Computed values

compound & symmetry & theory & result \\
\hline
Ba2TiTaO6 & No. 71 & r2SCAN+U & electric field gradient Vzz at Ba -1.50 ×10²¹ V/m²; barium electric field gradient (EFG) asymmetry parameter 0.29; abs(CQ) for Ba 8.58 MHz; highest nuclear quadrupole resonance frequency of barium 4.35 MHz; electric field gradient Vzz at Ti 7.42 ×10²¹ V/m²; titanium electric field gradient (EFG) asymmetry parameter 0.34 \\
Tl2U2HfTe6 & C2/m & r2SCAN+rVV10 & electric field gradient Vzz at Tl -3.38 ×10²¹ V/m²; thallium electric field gradient (EFG) asymmetry parameter 0.22; electric field gradient Vzz at Hf -5.81 ×10²¹ V/m²; hafnium electric field gradient (EFG) asymmetry parameter 0.29; abs(CQ) for Hf 474 MHz; highest nuclear quadrupole resonance frequency of hafnium 101 MHz \\
Rb2KYF6 & No. 14 & r2SCAN meta-GGA & electric field gradient Vzz at Rb -2.59 ×10²¹ V/m²; rubidium electric field gradient (EFG) asymmetry parameter 0.31; abs(CQ) for Rb 8.36 MHz; highest nuclear quadrupole resonance frequency of rubidium 4.25 MHz; electric field gradient Vzz at K -0.61 ×10²¹ V/m²; potassium electric field gradient (EFG) asymmetry parameter 0.56 \\
La12Fe6Ge & No. 204 & r2SCAN meta-GGA & electric field gradient Vzz at Ge -2.47 ×10²¹ V/m²; germanium electric field gradient (EFG) asymmetry parameter 0.94; abs(CQ) for Ge 11.7 MHz; highest nuclear quadrupole resonance frequency of germanium 1.81 MHz \\